Calculated properties

We ran DFT-r2SCAN on barium tantalum oxide (Ba₂TaO₄) [I4/mmm] and found that its ε_misfit on SrTiO₃(001) (best match with symmetry retained) is 4.5 %, its minimum matching area on SrTiO₃(001) within 2% lattice mismatch is 137 Å², its epitaxial strain on SrTiO₃(001) (best simple symmetry-preserving lattice match) is 4.46 % and its epitaxial strain on SrTiO₃(001) (best simple match) is 4.5 %.

When cubic perovskite BaNbO3 [Pm-3m] is calculated with DFT-r2SCAN, the ε_misfit on SrTiO₃(001) (best match with symmetry retained) is 4.7 %, the minimum matching area on SrTiO₃(001) within 2% lattice mismatch is 137 Å², the epitaxial strain on SrTiO₃(001) (best simple symmetry-preserving lattice match) is 4.72 % and the epitaxial strain on SrTiO₃(001) (best simple match) is 4.7 %.